Computed values

r2SCAN+U run on Cu3Na5HAs4O16 in P-1, #2 finished: theoretical E_gap = 2.21 eV